Simulation summary

RbGeSbBr6 (space group P312) by r²SCAN+rVV10 => electron mass (in the ab plane) 0.68 m_e, electron mass (along c) 1.5 m_e
Y2HfIr2In3 (space group Amm2) by DFT-r2SCAN => unscreened plasma energy of free electrons 3.59 eV, least unscreened plasma energy over polarisations 2.78 eV, lowest plasmon 14.07 eV, plasmonic quality −ε1/ε2 at 633 nm 0.12, sunlight absorbed by an opaque piece 38 %, daylight through a 10 nm film 24 %
VPd6Te (space group P4/mmm) by DFT-r2SCAN => log moment slope with log volume 1.38, hydrostatic bulk modulus 157 GPa
FeSn₂(BO₃)₂ (space group C2/m, No. 12) by GW (G0W0 from r²SCAN) => calculated least direct gap 1.22 eV, calculated band gap with spin-orbit coupling 1.19 eV, quasiparticle weight at valence top 0.64, quasiparticle weight at conduction bottom 0.79
MnZrSe₃ (space group C2/m, No. 12) by DFT-HSE06 => calculated band gap 1.1 eV
LiSO₃Br (space group C2/m, No. 12) by r²SCAN+rVV10 => energy of formation -1.5 eV per atom
La₂Th₂O₇ (space group P4̄m2, No. 115) by DFT-r2SCAN => energy above hull 61 meV/atom, cohesive energy 7.50 eV/atom, density 7.85 g/cm³, formation energy with spin-orbit coupling -3.900 eV/atom
Ba2NiSi3 (space group Fmmm) by DFT-r2SCAN => mean interband ε2 from 800 to 2500 nm 24
YSc₃Se₆ (space group P2₁/m, No. 11) by DFT-r2SCAN => energy of formation -2.0 eV per atom
Zr₂CuAl₂ (space group C2/m, No. 12) by DFT-r2SCAN => elastic constant (C44) 99.4 GPa, elastic constant (C55) 56.2 GPa, elastic constant (C66) 73.3 GPa, elastic constant (C15) 1.9 GPa, elastic constant (C25) -4.7 GPa, elastic constant (C35) -1.3 GPa
Ca2RhAl3 (space group R-3m) by DFT-r2SCAN => colour CIELAB (L*) 80, colour CIELAB (a*) -1, colour CIELAB (b*) 7, colour CIELAB (C*) 7
SrPd₄O₈ (space group R3̄m, No. 166) by r²SCAN shifted to the HSE06 gap => refractive index at long wavelengths 2.45, electronic permittivity 6.02, refractive index at 589 nm 2.69, birefringence at long wavelengths 0.504, birefringence at 589 nm 0.652, onset of direct absorption at 1 per μm 1.60 eV
Ca₃SbBO₃ (space group P6₃/mmc, No. 194) by r²SCAN shifted to the HSE06 gap => onset of direct absorption at 1 per μm 3.22 eV, calculated onset above band gap 0.33 eV, onset of direct absorption at 10 per μm 3.31 eV, direct absorption at 589 nm 0.00 per μm, efficiency of an ideal solar cell 0.5 μm thick by direct absorption 2.4 %
FePtCl₆ (space group C2/c, No. 15) by r²SCAN+U+rVV10 => energy above hull 0.0 meV/atom, density 4.17 g/cm³, formation energy with spin-orbit coupling -0.866 eV/atom
monoclinic K₂AgF₄ by DFT-r2SCAN => energy above hull 0.0 meV/atom, cohesive energy 3.46 eV/atom, density 3.59 g/cm³
Cu₅ScS₄ (space group Immm, No. 71) by DFT-r2SCAN => hole mass (along a) 0.18 m_e, hole mass (along b) 1.1 m_e, hole mass (along c) 3.0 m_e